Simulation summary

Within r2SCAN+rVV10, SnCl4·3H2O (P21/c) is found to have an ε_STH − ε_VBM of 2.57 eV and a stabilisation energy of the self-trapped hole relative to the delocalised hole of 0.99 eV.
Within r²SCAN, Ba2Mo2O5HF7 (P-1) is found to have an ε_STH − ε_VBM of 3.48 eV and a stabilisation energy of the self-trapped hole relative to the delocalised hole of 1.50 eV.
Within r2SCAN+rVV10, C4H4I2 (P-1) is found to have an ε_STH − ε_VBM of 0.19 eV and a stabilisation energy of the self-trapped hole relative to the delocalised hole of 0.03 eV.
Within r²SCAN, Al4InNa3K2Rb6F24 (R3m) is found to have an ε_STH − ε_VBM of 4.21 eV and a stabilisation energy of the self-trapped hole relative to the delocalised hole of 2.05 eV.
Within r²SCAN, AgNaGeF6 (P321) is found to have an ε_STH − ε_VBM of 3.36 eV and a stabilisation energy of the self-trapped hole relative to the delocalised hole of 1.65 eV.
Within r²SCAN, Ca10Al3Ti4Ta3Si10O50 (P-1) is found to have an ε_STH − ε_VBM of 2.84 eV and a stabilisation energy of the self-trapped hole relative to the delocalised hole of 1.18 eV.
Ba3In4O9 (R32) was studied in r²SCAN, where its ε_STH − ε_VBM equals 1.48 eV and its stabilisation energy of the self-trapped hole relative to the delocalised hole equals 0.64 eV.
Within r²SCAN, Zr3SiO8 (I-42m) is found to have an ε_STH − ε_VBM of 1.40 eV and a stabilisation energy of the self-trapped hole relative to the delocalised hole of 0.48 eV.
Within r2SCAN+rVV10, ZnCl2 (P21/c) is found to have an ε_STH − ε_VBM of 2.26 eV and a stabilisation energy of the self-trapped hole relative to the delocalised hole of 0.79 eV.
Within r²SCAN, MgBe2S3 (Cc) is found to have an ε_STH − ε_VBM of 1.01 eV and a stabilisation energy of the self-trapped hole relative to the delocalised hole of 0.01 eV.
Within r2SCAN+rVV10, V2O5 (C2/m) is found to have an ε_STH − ε_VBM of 1.04 eV and a stabilisation energy of the self-trapped hole relative to the delocalised hole of 0.32 eV.
AlCuCs2Cl5F (P21/m) was studied in r²SCAN, where its ε_STH − ε_VBM equals 2.58 eV and its stabilisation energy of the self-trapped hole relative to the delocalised hole equals 1.24 eV.